{"formula": "monoclinic As2Se3", "case": "Ta_i", "xc": "r²SCAN+rVV10 with HSE06 band edges", "remark": "a lower state may be missing; spin-orbit coupling matters here, and is left out; less sure for a partly filled d or f shell; a charge may not be stable", "(−1/−2) thermodynamic transition level above the valence band edge [eV]": 1.93, "(−1/−2) thermodynamic transition level below the conduction band edge [eV]": 0.07}
{"formula": "SiH2 adsorbed on bare Ru(0001)", "case": "coverage 0.99 per nm², intact", "xc": "r²SCAN+rVV10", "remark": "partly dissociated, with a bond stretched by over 18%; at best metastable, as a reacted form is lower in r2SCAN+rVV10", "shortest bond from adsorbate Si to surface Ru [angstrom]": 2.36, "shortest bond from adsorbate H to surface Ru [angstrom]": 1.69, "largest Si-H bond length change upon adsorption [angstrom]": 0.283}
{"formula": "aqueous-phase reaction of H2O2 with the hafnium silicate model cluster HfF3–OSi(OH)3 that breaks the Hf–O bond but preserves the O–O bond", "case": "3 further explicit waters, etchant at 1 mol/L, a path on which the metal first binds the new group", "xc": "ωB97M-V/SMD//B3LYP-D4", "remark": "this method missed its lab check; the change with temperature is unreliable; the metal has fewer neighbors than in many solids, so may react far more easily than its film; the metal may hold too few waters; ωB97M-V's barriers on metals are below measured ones; forms with a further bridge, which can be much lower, were left out", "Δ‡G at 80 °C (greatest increase from the reactants or any preceding local minimum) [kJ mol⁻¹]": 61.7, "log₁₀(k_TST/s⁻¹) per bond (80 °C, [etchant] = 1 M)": 3.7}
{"formula": "HfCp(NMe2)3 adsorbed on Si(110), with one H on each top Si atom", "case": "coverage 0.80 per nm², intact", "xc": "HSE06-D3//r²SCAN+rVV10", "remark": "not checked against measurements", "adsorption energy (negative if bound) [eV]": -0.73}